First-principles data

When the reaction P(SiH3)3(g) → P(SiH3)2* + SiH3* (dissociative adsorption) at neighbouring atoms of two dimers in one row (bare Si and bare Si) on otherwise H-covered Si(001)-2×1 (2.36 nm² cell) is calculated with r²SCAN+rVV10 (remark: not checked against measurements), the precursor-state adsorption energy before reaction (negative = bound) is -1.41 eV and the product energy referenced to the separated reactants is -2.78 eV.

When the etch step (*Ge)(*GeF)2GeF + HF(g) → (*GeF)2GeF2 + *GeH (HF breaking the Ge-Ge back bond) on Ge(110), with one F on each top Ge atom (1.36 nm² cell) is calculated with HSE06-D3(BJ)//r²SCAN+rVV10 with a ωB97M-V cluster correction (remark: not checked against measurements), the adsorption energy of the pre-reaction complex (negative if exothermic) is -0.33 eV and the relative energy of the product (separated reactants = 0) is 0.10 eV.

We ran RPBE//r²SCAN+rVV10 on the ligand transfer F* + Zn(CH3)2 → CH3* + ZnF(CH3), which hands CH3 to the added Al atom (originally bonded to 5 F) on α-AlF3(01-12) plus one AlF3 unit (simulation cell with a 1.92 nm² cross-section parallel to the surface) (remark: not checked against measurements) and found that its adsorption energy of the unreacted molecule (negative = exothermic) is 0.36 eV, its energy of reaction between the separated reactants and the separated products is 0.58 eV, its reaction energy with products still adsorbed, relative to the separated reactants is -0.15 eV and its reaction energy of the product desorption step is 0.73 eV.

When the reaction O-Al(NMe2)2* + NH3 → O-Al(NH2)(NMe2)* + HNMe2 (co-reactant's ligand exchange; following O-H* + Al(NMe2)3 → O-Al(NMe2)2* + HNMe2; the grafted Al is bonded to one O and one OH of the surface) on α-cristobalite SiO2(101) with a single-silanol density of 4.9 nm⁻² (calculated in a cell of 1.63 square nanometers) is calculated with r²SCAN+rVV10 (remark: not checked against measurements; includes a rearrangement of the surface), the energy of adsorption of the unreacted species (exothermic taken as negative) is -0.92 eV.

We ran HSE06-D3(BJ)//r²SCAN+rVV10 on the reaction N-Zr(NEtMe)3* + N2H4 → N-Zr(NEtMe)2(NHNH2)* + HNEtMe (co-reactant's ligand exchange; following N-H* + Zr(NEtMe)4 → N-Zr(NEtMe)3* + HNEtMe; the grafted Zr is bonded to one NH and one NH2 of the surface) on β-Si3N4(0001) with 6.0 NH2 and 6.0 NH per nm² (1.50 nm² cell) (remark: not checked against measurements; includes a rearrangement of the surface) and found that its energy of adsorption of the unreacted species (exothermic taken as negative) is -0.80 eV.

When the reaction Si2H6(g) + H* → Si2H5* + H2(g) (exchange with a surface group; the molecule's Si atom gives one of its own H atoms to the leaving group, and takes the surface's) at a surface Sn atom next to Ge on Ge(001) surface with a 2×1 surface unit cell and H termination (cell cross-section 2.56 nm² parallel to the surface) is calculated with rev-vdW-DF2//r²SCAN+rVV10 (remark: not checked against measurements), the precursor-state adsorption energy before reaction (negative = bound) is -0.32 eV, the E(separated products) − E(separated reactants) is -0.57 eV, the energy change from separated reactants to products still adsorbed on the surface is -0.62 eV and the E_des (product) is 0.05 eV.

We ran rev-vdW-DF2//r²SCAN+rVV10 on the reaction Pt(MeCp)Me3 → Pt(MeCp)Me2* + Me* (dissociative adsorption) on uncovered Ru(0001) surface (cell cross-section 1.01 nm² parallel to the surface) (remark: not checked against measurements) and found that its precursor-state adsorption energy before reaction (negative = bound) is -1.39 eV.

We ran HSE06-D3(BJ)//r²SCAN+rVV10 on the reaction GaH(g) + H* → GaH2* (insertion in a surface bond) at a surface N atom on hydrogen-terminated AlN(000-1) surface (H adatoms at 0.75 per surface atom, 1.00 nm² cell) (remark: not checked against measurements) and found that its precursor-state adsorption energy before reaction (negative = bound) is -1.63 eV and its product energy referenced to the separated reactants is -1.80 eV.

We ran RPBE//r²SCAN+rVV10 on the reaction NH3 → NH2* + H* (dissociative adsorption) on uncovered W(110) surface (cell cross-section 1.13 nm² parallel to the surface) (remark: not checked against measurements) and found that its precursor-state adsorption energy before reaction (negative = bound) is -0.75 eV and its product energy referenced to the separated reactants is -1.43 eV.

We ran r²SCAN+rVV10 on the etch step (*NH)(*O)Si(OH)2 + H2O(g) → (*NH)Si(OH)3 + *OH (H2O breaking the Si-O back bond; once the site has reacted with 1 H2O) on amorphous Si2N2O with 1.7 NH2, 3.4 OH and 3.4 NH per nm² (at the Si that starts bonded to O at 1.62, O at 1.63, O at 1.66 and N at 1.71 Å, whose 1.66 Å bond breaks, 1.18 nm² cell) (remark: not checked against measurements; one patch of a glass that a learned potential made; one site of one small amorphous model; the surface is metastable, as it has a lower form) and found that its adsorption energy of the pre-reaction complex (negative if exothermic) is -0.75 eV and its reaction energy at the most favourable site found (product relative to separated reactants) is -0.21 eV.

When the ligand transfer F* + GaCl3 → Cl* + GaFCl2, which hands Cl to a top Zn atom (originally bonded to 5 F) on ZnF2 surface with (110) orientation (simulation cell with a 1.65 nm² cross-section parallel to the surface) is calculated with RPBE//r²SCAN+rVV10 (remark: not checked against measurements), the adsorption energy of the unreacted molecule (negative = exothermic) is -0.30 eV and the energy of reaction between the separated reactants and the separated products is 0.25 eV.

We ran RPBE//r²SCAN+rVV10 on the reaction O-H* + GaCl3 → O-GaCl2* + HCl (first ligand exchange) on rutile SnO2(110), hydroxylated with 4.7 terminal OH/nm² and 4.7 bridging OH/nm² (cell cross-section 1.29 nm² parallel to the surface) (remark: not checked against measurements; other bonds change too; sensitive to the slab's thickness) and found that its precursor-state adsorption energy before reaction (negative = bound) is -0.45 eV.